First-principles data

1. LiW3O9 (P4/mmm): DFT-r2SCAN magnetization M 0.00 μ_B/atom
2. Cu5Al (Pmmn): DFT-r2SCAN magnetization M 0.00 μ_B/atom
3. CsAlSbBr7 (Cm): DFT-r2SCAN magnetization M 0.00 μ_B/atom
4. scandium monoselenide (P63/mmc): DFT-r2SCAN magnetization M 0.00 μ_B/atom
5. barium chloroiodide (Pnma): DFT-r2SCAN magnetization M 0.00 μ_B/atom
6. ordered AlSb0.4As0.6 (I-4m2): DFT-r2SCAN magnetization M 0.00 μ_B/atom
7. Sb(NH2)S (Immm): HSE06+D3 magnetization M 0.00 μ_B/atom
8. NiSnTe (F-43m): DFT-PBEsol magnetization M 0.00 μ_B/atom
9. InAlSiO4 (P63): r2SCANh magnetization M 0.00 μ_B/atom
10. La2C2I (Pnma): DFT-r2SCAN magnetization M 0.00 μ_B/atom
11. Ag3HS2 (R-3m): DFT-r2SCAN magnetization M 0.00 μ_B/atom
12. NbAs2S2 (P3m1): r2SCAN+D3 magnetization M 0.08 μ_B/atom
13. ScO(OH)·H2O (Pmn21): r2SCAN+D4 magnetization M 0.00 μ_B/atom
14. KVO3 (Pbcm): r2SCAN+rVV10 magnetization M 0.00 μ_B/atom
15. potassium tetrafluoroargentate(III) (C2/m): DFT-r2SCAN magnetization M 0.00 μ_B/atom
16. calcium hydride (P4/nmm): DFT-r2SCAN magnetization M 0.00 μ_B/atom
17. Tb8MgO8Cl10 (P-3m1): DFT-r2SCAN (remark: 4f moments left out) magnetization M 0.00 μ_B/atom
18. calcium titanate (R-3): DFT-r2SCAN magnetization M 0.00 μ_B/atom
19. MgCdGa (F-43m): DFT-PBEsol magnetization M 0.00 μ_B/atom
20. ZnSi2P3 (Imm2): DFT-r2SCAN magnetization M 0.00 μ_B/atom
21. Pd2BeSi (Fm-3m): DFT-r2SCAN magnetization M 0.00 μ_B/atom
22. Ba2H (P-4m2): r2SCAN+rVV10 magnetization M 0.00 μ_B/atom
23. Si3OCl4 (P21/m): r2SCAN+D4 magnetization M 0.00 μ_B/atom
24. YV3B2 (P6/mmm): DFT-PBEsol magnetization M 0.00 μ_B/atom
25. LiYCl2 (P63/mmc): r2SCAN+rVV10 magnetization M 0.00 μ_B/atom
26. LiTbW2O8 (P1): DFT-r2SCAN (remark: 4f moments left out) magnetization M 0.00 μ_B/atom
27. thallium(I) oxide (P42/mnm): rev-vdW-DF2 magnetization M 0.00 μ_B/atom
28. Be4TlAs3 (P4/mmm): DFT-r2SCAN magnetization M 0.00 μ_B/atom
29. KSrAu2Sb2 (P-3m1): r2SCAN+rVV10 magnetization M 0.00 μ_B/atom
30. HoCuS2 (P3m1): r2SCAN+rVV10 (remark: 4f moments left out) magnetization M 0.00 μ_B/atom
31. La5ThIn2 (P4/mmm): DFT-r2SCAN (remark: the magnetic order is undecided) magnetization M 0.08 μ_B/atom
32. SrGaN (Cmcm): DFT-r2SCAN magnetization M 0.00 μ_B/atom